Calculated properties

When the Ca_Al–H_i pair in wurtzite AlN in P63mc, no. 186 (charge -1, spin 1/2, about Cs symmetry, nucleus: Al with 4 N at 1.85 to 1.94 Å and 1 H at 2.00 Å, 2.0 Å from the atom with the most spin, mean of 2 alike) is calculated with DFT-HSE06 (remark: this charge is never the stable one; the isotropic part lacks core polarization), the principal ²⁷Al hyperfine coupling of smallest magnitude is -8.08 MHz, the ²⁷Al principal hyperfine constant A_ii (middle in magnitude) is -10.8 MHz and the principal ²⁷Al hyperfine coupling of largest magnitude is -11.2 MHz.
We ran r²SCAN with a full core hole on an O atom (neighbours In at 2.16 Å (which has 5 O), In at 2.18 Å (5 O), Zn at 2.22 Å (5 O), In at 2.29 Å (6 O); 2.15 Å from the defect) at an O vacancy (charge +2; the missing O was bonded to 2 In and 1 Zn; nearest metals Zn at 1.7 Å, In at 2.5 Å, In at 2.6 Å, In at 3.4 Å and In at 3.5 Å) in amorphous phase of In-Ga-Zn-O with 10:1:1 cation stoichiometry (remark: such values missed their lab check; a learned potential made the glass) and found that its O K-edge absorption onset shift relative to the same atom without the defect is 0.04 eV and its centre-of-gravity shift of the O K-edge absorption spectrum with respect to the same atom in the defect-free cell is -0.09 eV.
We ran DFT-r2SCAN on Li on Ga's site next to a vacancy of O in β-Ga2O3 in C2/m (on the Ga site with 6 O neighbours at a mean 2.00 Å and the O site with 3 Ga neighbours at a mean 1.87 Å, net spin 1 μB at charge -1 and 0 μB at charge -2, in a metastable form at charge -1) (remark: one charge is never the lowest (negative U); the host also self-traps holes; from an extrapolated curve; such barriers missed their lab check, and real ones can be far lower) and found that its classical hole capture barrier at charge -2 from the configuration coordinate diagram is 0.15 eV.
We ran rev-vdW-DF2 on the reaction Ir(CH2CHCH2)(CO)3* → Ir(CH2CHCH2)(CO)2* + CO* on Ir(111) precovered with 5.6 NH per nm² (1.61 nm² cell) (remark: this method missed its lab check on clean surfaces' barriers; the layer has a lower arrangement that the search missed; the layer rearranges into a higher form than its reference, and a lower one may exist; the search may have missed a lower arrangement of the layer) and found that its transition-state energy referenced to the vapor-phase reactant is -2.82 eV.
When the H_i defect in tetragonal ZrSiO4 in I41/amd, no. 141 (spin state with total moment 0 μB for defect charge +1 and 1 μB for defect charge 0) is calculated with DFT-HSE06 (remark: one charge is never the lowest (negative U); from an extrapolated curve; such barriers missed their lab check, and real ones can be far lower), the E_b,n (classical, CC diagram, q = +1 before capture) is 0.01 eV and the E_b (Marcus), electron capture, q = +1 is 0.01 eV.
When Pca2_1 HfO2:(Y,Gd) with 6.25% Y and 6.25% Gd on the cation sublattice and 3.12% charge-compensating V_O on the O sublattice (cell and ions relaxed to zero stress, single Hf28Y2Gd2O62 SQS cell) is calculated with DFT (LDA) (remark: not checked against measurements; 4f levels left out), the computed energy band gap (counting any defect levels) is 3.76 eV.
When a Ga atom (with a share of the trapped electrons; neighbours O at 1.89, 1.91 and 1.96 Å; nearest metal Ga at 2.49 Å; 2.65 Å from the defect) at interstitial H (charge -1; as a hydroxyl; nearest metals In at 2.3 Å, Ga at 2.5 Å, Ga at 2.6 Å, Ga at 2.7 Å and Zn at 3.0 Å) in amorphous phase of In-Ga-Zn-O with 2:3:1 cation stoichiometry is calculated with DFT-r2SCAN (remark: not checked against measurements; a learned potential made the glass; metals trap two of the electrons, and in HSE06 such forms are almost never as stable as charge +1; includes a lasting rearrangement of the glass; without the cell's charged background, about 0.2 eV higher per unit of positive charge; with the core hole its sign may differ), the initial-state ΔBE(Ga 1s) vs. the Ga mean in the defect-free film is -0.02 eV and the ΔE_B(Ga 1s, initial state) with respect to the same site in the defect-free cell is -0.04 eV.
We ran r²SCAN+rVV10 on CO on clean amorphous Al2O3 (coverage 0.90 × 10¹⁴ cm⁻², molecular state) (remark: one small patch, and a learned potential made the glass) and found that its shortest C(adsorbate)-Al(surface) bond length is 2.14 Å and its largest Δr(C–O) upon adsorption is -0.004 Å.